Calculated properties

With HSE06+D3, we obtain for vanadium(V) fluoride (VF5) (P4/n, tetragonal) (at 3 GPa) a theoretical minimum direct band gap of 5.388 eV.
With DFT-PBEsol, we obtain for AuBO2 (Cc, monoclinic) a Debye characteristic temperature from elastic data of 192.7 K.
With DFT-HSE06, we obtain for zinc monosulfide (ZnS) (R3m, rhombohedral) (biaxially strained by +4.5% in the (0001) plane, cell otherwise fixed) a theoretical minimum direct band gap of 2.807 eV, an elastic strain energy of 41.12 meV per atom and a mean biaxial stress (tension positive) of 6.633 GPa. When unstrained ZnS (zincblende, F-43m) is measured, the band gap is 3.8 eV (direct).
Calculations on Ca2LaYZn2 (Pm, monoclinic) with optB88-vdW yield a near-Fermi-level density of states (DOS, window half-width ≈ 0.4 eV) of 1.000 states/eV per atom.
With DFT-PBEsol, we obtain for Ag2GeHgTe4 (I-42m, tetragonal) a Voigt–Reuss–Hill shear modulus of 13.77 GPa, a polycrystalline Young's modulus (Hill) of 37.65 GPa, a C11 of 59.17 GPa, a C12 of 40.78 GPa, a C13 of 42.10 GPa and a C33 of 56.24 GPa.
With MACE-MPA-0 (machine-learned potential), we obtain for IrPt3Si8 (Pm-3m, cubic) a min. optical phonon freq. at Γ (imag. as negative) of 74.87 1/cm.
Calculations on Cd3PBrI2 (Pm) (on the lattice of Cd3PClI2) with DFT-PBEsol yield a min. optical phonon freq. at Γ (imag. as negative) of 23.24 1/cm.
With DFT-HSE06, we obtain for Ir2PtZr (P4/mmm, tetragonal) an incompressibility of 287 GPa.
With DFT-r2SCAN, we obtain for RuTaTi2 (P4/mmm, tetragonal) a product of resistivity and electron mean free path in the ab plane of 6.778 10⁻¹⁶ Ω m² and a ρλ along the c-axis of 21.08 10⁻¹⁶ Ω m².
With r²SCAN+rVV10, we obtain for Al4Pb (I4/m, tetragonal) a near-Fermi-level density of states (DOS, window half-width ≈ 0.2 eV) of 0.422 states/eV per atom.
With SevenNet-0 (machine-learned potential), we obtain for BaSn3Zn2 (P6/mmm, hexagonal) a Voigt–Reuss–Hill shear modulus of 7.92 GPa, a polycrystalline Young's modulus (Hill) of 22.27 GPa, a C11 of 51.97 GPa, a C12 of 35.88 GPa, a C13 of 28.97 GPa and a C33 of 63.12 GPa.
With DFT-HSE06, we obtain for CaF6Mn (R-3, rhombohedral) (biaxial ε∥ = +1.5%, (0001) plane) a min. optical phonon freq. at Γ (imag. as negative) of 43.75 1/cm.
With DFT-HSE06, we obtain for Al2MnTi (P4/mmm, tetragonal) a total magnetic moment per atom of 1.17 μ_B/atom.
With DFT-HSE06, we obtain for Ag2CdSiTe4 (I-42m, tetragonal) a volume of 31.7 Å³ per atom.
Calculations on CdMgO3Zn (Cm, monoclinic) with PET-OMAD-S (machine-learned potential) (remark: without LO-TO splitting) yield a highest-frequency Γ mode without LO–TO splitting of 533 1/cm.
With DFT-HSE06, we obtain for Ba2OP2Sc2 (I4/mmm, tetragonal) a theoretical energy gap of 0.00 eV.
Calculations on CHfNTi (P2/m, monoclinic) with HISS yield a volume of 10.8 Å³ per atom.
With DFT (LDA), we obtain for K2Nb5O16Ta (P1, triclinic) (remark: doubtful: it includes the strain energy of another functional's geometry) a heat of formation of -3.03 eV per atom.
Calculations on C2Ti2W (R3m, rhombohedral) with DFT-r2SCAN yield a lattice parameter a of 3.033 Å, a c-axis length of 21.82 Å, a ρ of 8.698 g/cm^3 and a mean nearest-neighbour distance of 2.114 Å.
Calculations on A15 V3Si (Pm-3n) (-3% uniaxial strain along [110], other dimensions held) with PET-MAD-S 1.6 (machine-learned potential) yield a min. optical phonon freq. at Γ (imag. as negative) of 178.5 1/cm.
Calculations on Ta2NbGa2 (P4/mbm) (on the lattice of Ta2NbSi2) with MS-PBEl yield a near-Fermi-level density of states (DOS, window half-width ≈ 0.2 eV) of 0.342 states/eV per atom.
With BEEF-vdW, we obtain for ordered GaTe0.5Se0.5 (R-3m, rhombohedral) (under +4.5% shear between [11-20] and [1-100]) a near-Fermi-level density of states (DOS, window half-width ≈ 0.2 eV) of 0.470 states/eV per atom, a Fermi-surface average of vF of 8.048 10⁵ m/s, an elastic strain energy of 3.205 meV per atom and a shear stress component of 0.839 GPa.
With rigid-ion Morse (force field), we obtain for GeMg4O8Si (F-43m, cubic) (remark: without LO-TO splitting) a highest-frequency Γ mode without LO–TO splitting of 895 1/cm.
With PET-OMat-S (machine-learned potential), we obtain for VTiB2 (Amm2) (at 10 GPa) a volume of 9.4 Å³ per atom.
With DFT-PBEsol, we obtain for Ce2N2Te (P-3m1, trigonal) a min. optical phonon freq. at Γ (imag. as negative) of 100.1 1/cm.
Calculations on NaCuC2 (P4/mmm) (-2% biaxial strain in the (110) plane) with r²SCAN+D4 yield a min. optical phonon freq. at Γ (imag. as negative) of 101.3 1/cm.
Calculations on Br6CdCs2Sn (Fm-3m, cubic) with DFT-PBEsol yield a theoretical energy gap of 1.03 eV.
Calculations on In3Sc (Fm-3m, cubic) with WC yield a near-Fermi-level density of states (DOS, window half-width ≈ 0.2 eV) of 0.792 states/eV per atom and a Fermi-surface average of vF of 5.981 10⁵ m/s.
Calculations on VInSbF6 (P3) (+1% biaxial strain in the (0001) plane) with rVV10 yield a max. atomic spin moment ms of 2.284 μB, an elastic strain energy of 0.770 meV per atom and a mean biaxial stress (tension positive) of 0.749 GPa.
Calculations on anatase titanium(IV) oxide (biaxial ε∥ = +1%, (100) plane) with GFN1-xTB (tight binding) yield a theoretical energy gap of 1.69 eV. In the lab, unstrained TiO2 (anatase, I41/amd) shows a band gap of 3.2 eV.
With WC, we obtain for Ba6Cd2In3Na (Immm, orthorhombic) a near-Fermi-level density of states (DOS, window half-width ≈ 0.4 eV) of 0.836 states/eV per atom.
Calculations on BPt3 (P6322, hexagonal) with DFT-PBEsol yield an incompressibility of 260 GPa.